r²SCAN run on CePt5Si (P4/mmm, No. 123) finished: ΔHf = -0.91 eV atom⁻¹
r²SCAN run on KCO2F (P1, No. 1) finished: B0 = 14 GPa
Boltzmann equation in PET-MAD, on a structure that the potential relaxed and DFT didn't run on AlTaO4 (I41md), temperature: 300, grain: 20 finished: relative weight of the Wigner coherence term in κ_lat at 300 K (BTE with an ML interatomic potential) = 5 %, 4-phonon scattering normalised by total scattering for heat-transporting modes at 300 K (phonon Boltzmann equation, MLFF) = 5 %, thermal-conductivity-weighted median phonon mean free path at 300 K from the BTE with a machine-learning interatomic potential = 25.8 nm, mean LTC in 20 nm grains at 300 K from Boltzmann transport calculations using a machine-learned force field = 4.62 W/mK
r2SCAN+rVV10, for the best-conducting or the mean polarisation run on alpha-Ta5Si3 (remark: above a zero of ε1 at 1.79 eV that is too damped to count) finished: lowest plasmon resonance energy (max-conductivity or avg. polarization) = 21.50 eV
r2SCAN+D4 run on WO2Cl2 (Imm2, No. 44) finished: crystal density = 4.57 g/cm³, energy relative to competing phases = 8 meV/atom; vs expt.: WO2Cl2 (orthorhombic): density = 4.67 g/cm³ (298 K)
r2SCAN+rVV10 run on Mo3Tc2 (R-3m, No. 166) finished: volume = 15.0 Å³/atom
r²SCAN run on TlBi2 (P6/mmm, No. 191) finished: ΔHf = 0.02 eV atom⁻¹
PBEsol run on PaAs (Fm-3m, No. 225) finished: resistivity of a square wire of width 8 nm at 300 K = 20.5 uOhm cm
r²SCAN run on RhZn2 (I4/mmm, No. 139) finished: ΔHf = -0.37 eV atom⁻¹
HSE06+D3 run on P-AuBr finished: calculated bandgap = 2.72 eV
r2SCAN+rVV10 run on La3Tl5 (Cmcm, No. 63) finished: ΔHf = -0.56 eV atom⁻¹
r²SCAN run on LiGe (I4mm, No. 107) finished: magnetic moment per atom = 0.00 μ_B/atom
r²SCAN run on Tl5S2I (I4/mcm, No. 140) finished: volume = 32.0 Å³/atom
r²SCAN run on InZrS2 (P63/mmc) finished: energy relative to competing phases = 25 meV/atom, D(EF) = 0.44 per eV per atom
r2SCAN with independent particles and HSE06's gap, at long wavelengths run on NaY3SiS7 (P6_3, No. 173) finished: long-wavelength birefringence in the independent-particle approximation = 0.021, long-wavelength refractive index (IPA) = 2.47
r2SCAN, of the electrons alone, at long wavelengths run on Cs2ZrSCl4 (P4/mmm) finished: n = 1.796, birefringence = 0.436